Compound, Case, Theory, Remark, Result
gas-phase oxidative addition MoCp(CO)(NO) + CH3OH → MoH(CH3O)Cp(CO)(NO), -, transition-state theory with Eckart tunneling on ωB97M-V//ωB97X-D3(BJ) (ωB97X-V for some structures), this method missed its lab check on rates; may be far slower at low pressure, log₁₀ of the rate coefficient in cm³ molecule⁻¹ s⁻¹ at 100 °C in the high-pressure limit -15.5; log₁₀ of the rate coefficient in cm³ molecule⁻¹ s⁻¹ at 200 °C in the high-pressure limit -15.4; log₁₀ of the rate coefficient in cm³ molecule⁻¹ s⁻¹ at 300 °C in the high-pressure limit -15.3; log₁₀ of the rate coefficient in cm³ molecule⁻¹ s⁻¹ at 400 °C in the high-pressure limit -15.2
the gas-phase oxidative addition Ru(CO)4 + H2O → RuH(OH)(CO)4, -, transition-state theory with Eckart tunneling on CCSD(T)//ωB97X-D3(BJ), "the same calculation in ωB97M-V missed its lab check on rates; may be far slower at low pressure; its basis overbinds saddles with such heavy atoms, so the barrier is probably too low", log₁₀ of the rate coefficient in cm³ molecule⁻¹ s⁻¹ at 100 °C in the high-pressure limit -24.4; log₁₀ of the rate coefficient in cm³ molecule⁻¹ s⁻¹ at 200 °C in the high-pressure limit -22.2; log₁₀ of the rate coefficient in cm³ molecule⁻¹ s⁻¹ at 300 °C in the high-pressure limit -20.6; log₁₀ of the rate coefficient in cm³ molecule⁻¹ s⁻¹ at 400 °C in the high-pressure limit -19.4
gas-phase reaction HfCpCl3 + B(OH)(OSiH3)2 → Hf(OB(OSiH3)2)CpCl2 + HCl, second reactant: a molecular model of boron's hydroxyl; surface modeled: silica, transition-state theory with Eckart tunneling on ωB97M-V//ωB97X-D3(BJ), not checked against measurements, log₁₀ of the rate coefficient in cm³ molecule⁻¹ s⁻¹ at 100 °C in the high-pressure limit -19.5; log₁₀ of the rate coefficient in cm³ molecule⁻¹ s⁻¹ at 200 °C in the high-pressure limit -18.8; log₁₀ of the rate coefficient in cm³ molecule⁻¹ s⁻¹ at 300 °C in the high-pressure limit -18.4; log₁₀ of the rate coefficient in cm³ molecule⁻¹ s⁻¹ at 400 °C in the high-pressure limit -18.1
gas-phase silylation MoCp(CO)2(NO) + SiH4 → Mo(SiH3)(CO)2(NO) + CpH, -, transition-state theory with Eckart tunneling on r2SCAN-D4//ωB97X-D3(BJ), not checked against measurements, log₁₀ of the rate coefficient in cm³ molecule⁻¹ s⁻¹ at 100 °C in the high-pressure limit -45.6; log₁₀ of the rate coefficient in cm³ molecule⁻¹ s⁻¹ at 200 °C in the high-pressure limit -38.7; log₁₀ of the rate coefficient in cm³ molecule⁻¹ s⁻¹ at 300 °C in the high-pressure limit -34.3; log₁₀ of the rate coefficient in cm³ molecule⁻¹ s⁻¹ at 400 °C in the high-pressure limit -31.1
the gas-phase ligand exchange VOCl3 + Zn(C2H5)2 → VO(C2H5)Cl2 + Zn(C2H5)Cl, -, transition-state theory with Eckart tunneling on ωB97M-V//ωB97X-D3(BJ), not checked against measurements, log₁₀ of the rate coefficient in cm³ molecule⁻¹ s⁻¹ at 100 °C in the high-pressure limit -18.0; log₁₀ of the rate coefficient in cm³ molecule⁻¹ s⁻¹ at 200 °C in the high-pressure limit -17.5; log₁₀ of the rate coefficient in cm³ molecule⁻¹ s⁻¹ at 300 °C in the high-pressure limit -17.1; log₁₀ of the rate coefficient in cm³ molecule⁻¹ s⁻¹ at 400 °C in the high-pressure limit -16.8
gas-phase oxidative addition Ru(PhEt) + CH3OH → RuH(CH3O)(PhEt), PhEt: ethylbenzene, transition-state theory with Eckart tunneling on r2SCAN-D4//ωB97X-D3(BJ) (ωB97X-V for some structures), "the same calculation in ωB97M-V missed its lab check on rates; needs a change of spin, so may be far slower; may be far slower at low pressure", log10 of the high-pressure-limit rate constant (cm³ molecule⁻¹ s⁻¹) for the singlet pathway at 100 °C -11.2; log10 of the high-pressure-limit rate constant (cm³ molecule⁻¹ s⁻¹) for the singlet pathway at 200 °C -12.2; log10 of the high-pressure-limit rate constant (cm³ molecule⁻¹ s⁻¹) for the singlet pathway at 300 °C -12.7; log10 of the high-pressure-limit rate constant (cm³ molecule⁻¹ s⁻¹) for the singlet pathway at 400 °C -13.1
gas-phase reaction HfCl4 + Si(NH2)4 → Hf(NH2)Cl3 + SiCl(NH2)3, second reactant: a molecular model of an amino group; surface modeled: silicon nitride, transition-state theory with Eckart tunneling on PBE0-D3(BJ)//ωB97X-D3(BJ), "not checked against measurements; the pair has a much lower bound form, so the molecule may stay on the site instead; another of the model's groups binds in the highest saddle, which may lie too low; overstated, as the saddle lies below the reactants; the pair may be trapped as a complex", log₁₀ of the rate coefficient in cm³ molecule⁻¹ s⁻¹ at 100 °C in the high-pressure limit -12.5; log₁₀ of the rate coefficient in cm³ molecule⁻¹ s⁻¹ at 200 °C in the high-pressure limit -13.3; log₁₀ of the rate coefficient in cm³ molecule⁻¹ s⁻¹ at 300 °C in the high-pressure limit -13.8; log₁₀ of the rate coefficient in cm³ molecule⁻¹ s⁻¹ at 400 °C in the high-pressure limit -14.1
vapor-phase conversion of Si(CH3)3(N(CH3)2) to SiH(CH3)2(N(CH3)2) through ligand exchange with BH3 (coproduct BH2CH3), -, transition-state theory with Eckart tunneling on ωB97M-V//ωB97X-D3(BJ), not checked against measurements, log₁₀ of the rate coefficient in cm³ molecule⁻¹ s⁻¹ at 100 °C in the high-pressure limit -20.1; log₁₀ of the rate coefficient in cm³ molecule⁻¹ s⁻¹ at 200 °C in the high-pressure limit -19.0; log₁₀ of the rate coefficient in cm³ molecule⁻¹ s⁻¹ at 300 °C in the high-pressure limit -18.2; log₁₀ of the rate coefficient in cm³ molecule⁻¹ s⁻¹ at 400 °C in the high-pressure limit -17.6
gas-phase formation of WClF5 and AlCl2F from WF6 and AlCl3 via ligand exchange, -, transition-state theory with Eckart tunneling on PW6B95-D3(BJ)//ωB97X-D3(BJ), not checked against measurements; a lower saddle may exist, log₁₀ of the rate coefficient in cm³ molecule⁻¹ s⁻¹ at 100 °C in the high-pressure limit -18.7; log₁₀ of the rate coefficient in cm³ molecule⁻¹ s⁻¹ at 200 °C in the high-pressure limit -17.9; log₁₀ of the rate coefficient in cm³ molecule⁻¹ s⁻¹ at 300 °C in the high-pressure limit -17.4; log₁₀ of the rate coefficient in cm³ molecule⁻¹ s⁻¹ at 400 °C in the high-pressure limit -17.0
gas-phase reaction Si(OCH3)3(CH2CH2CH3) + Si(NH2)4 → Si(NH2)(OCH3)2(CH2CH2CH3) + Si(NH2)3(OCH3), second reactant: a molecular model of an amino group; surface modeled: silicon nitride, transition-state theory with Eckart tunneling on r2SCAN-D4//ωB97X-D3(BJ), not checked against measurements; a lower saddle may exist, log₁₀ of the rate coefficient in cm³ molecule⁻¹ s⁻¹ at 100 °C in the high-pressure limit -28.1; log₁₀ of the rate coefficient in cm³ molecule⁻¹ s⁻¹ at 200 °C in the high-pressure limit -25.9; log₁₀ of the rate coefficient in cm³ molecule⁻¹ s⁻¹ at 300 °C in the high-pressure limit -24.4; log₁₀ of the rate coefficient in cm³ molecule⁻¹ s⁻¹ at 400 °C in the high-pressure limit -23.3
gas-phase silylation MoH2Cp2 + SiH2Cl2 → MoH(SiHCl2)Cp2 + H2, -, transition-state theory with Eckart tunneling on ωB97M-V//ωB97X-D3(BJ), not checked against measurements, log₁₀ of the rate coefficient in cm³ molecule⁻¹ s⁻¹ at 100 °C in the high-pressure limit -36.8; log₁₀ of the rate coefficient in cm³ molecule⁻¹ s⁻¹ at 200 °C in the high-pressure limit -31.9; log₁₀ of the rate coefficient in cm³ molecule⁻¹ s⁻¹ at 300 °C in the high-pressure limit -28.7; log₁₀ of the rate coefficient in cm³ molecule⁻¹ s⁻¹ at 400 °C in the high-pressure limit -26.4
gas-phase protolysis Ir(EtCp)(chd) + HI → Ir(chd)I + EtCpH, "EtCpH: 1-ethylcyclopentadiene, chd: 1,3-cyclohexadiene", transition-state theory with Eckart tunneling on PW6B95-D3(BJ)//ωB97X-D3(BJ), the same calculation in ωB97M-V missed its lab check on rates, log₁₀ of the rate coefficient in cm³ molecule⁻¹ s⁻¹ at 100 °C in the high-pressure limit -24.5; log₁₀ of the rate coefficient in cm³ molecule⁻¹ s⁻¹ at 200 °C in the high-pressure limit -22.3; log₁₀ of the rate coefficient in cm³ molecule⁻¹ s⁻¹ at 300 °C in the high-pressure limit -20.9; log₁₀ of the rate coefficient in cm³ molecule⁻¹ s⁻¹ at 400 °C in the high-pressure limit -19.9
gas-phase protolysis Ru(C2H5)Cp(CO)2 + HCl → Ru(C2H5)Cl(CO)2 + CpH, -, transition-state theory with Eckart tunneling on PW6B95-D3(BJ)//ωB97X-D3(BJ) (ωB97X-V for some structures), "the same calculation in ωB97M-V missed its lab check on rates; part of the path wasn't followed, so the barrier may be higher; a lower saddle may exist", log₁₀ of the rate coefficient in cm³ molecule⁻¹ s⁻¹ at 100 °C in the high-pressure limit -30.4; log₁₀ of the rate coefficient in cm³ molecule⁻¹ s⁻¹ at 200 °C in the high-pressure limit -26.7; log₁₀ of the rate coefficient in cm³ molecule⁻¹ s⁻¹ at 300 °C in the high-pressure limit -24.3; log₁₀ of the rate coefficient in cm³ molecule⁻¹ s⁻¹ at 400 °C in the high-pressure limit -22.6
the gas-phase protolysis Zn(C2H5)2 + HI → Zn(C2H5)I + C2H6, -, transition-state theory with Eckart tunneling on ωB97M-V//ωB97X-D3(BJ), this method missed its lab check on rates, log₁₀ of the rate coefficient in cm³ molecule⁻¹ s⁻¹ at 100 °C in the high-pressure limit -16.7; log₁₀ of the rate coefficient in cm³ molecule⁻¹ s⁻¹ at 200 °C in the high-pressure limit -16.0; log₁₀ of the rate coefficient in cm³ molecule⁻¹ s⁻¹ at 300 °C in the high-pressure limit -15.5; log₁₀ of the rate coefficient in cm³ molecule⁻¹ s⁻¹ at 400 °C in the high-pressure limit -15.2
gas-phase formation of BHCl2 and Al(CH3)2Cl from BCl3 and AlH(CH3)2 via ligand exchange, -, transition-state theory with Eckart tunneling on PW6B95-D3(BJ)//ωB97X-D3(BJ), "not checked against measurements; in ωB97M-V at 300 °C it's limited by collisions, so only an upper bound; overstated, as the saddle lies below the reactants", log₁₀ of the rate coefficient in cm³ molecule⁻¹ s⁻¹ at 100 °C in the high-pressure limit -9.5; log₁₀ of the rate coefficient in cm³ molecule⁻¹ s⁻¹ at 200 °C in the high-pressure limit -9.4; log₁₀ of the rate coefficient in cm³ molecule⁻¹ s⁻¹ at 300 °C in the high-pressure limit -9.4; log₁₀ of the rate coefficient in cm³ molecule⁻¹ s⁻¹ at 400 °C in the high-pressure limit -9.3
addition channel of the gas-phase WOCl4 + SiH4 reaction leading to WH(SiH3O)Cl4, -, transition-state theory with Eckart tunneling on ωB97M-V//ωB97X-D3(BJ), not checked against measurements; may be far slower at low pressure, log₁₀ of the rate coefficient in cm³ molecule⁻¹ s⁻¹ at 100 °C in the high-pressure limit -28.1; log₁₀ of the rate coefficient in cm³ molecule⁻¹ s⁻¹ at 200 °C in the high-pressure limit -24.9; log₁₀ of the rate coefficient in cm³ molecule⁻¹ s⁻¹ at 300 °C in the high-pressure limit -22.9; log₁₀ of the rate coefficient in cm³ molecule⁻¹ s⁻¹ at 400 °C in the high-pressure limit -21.4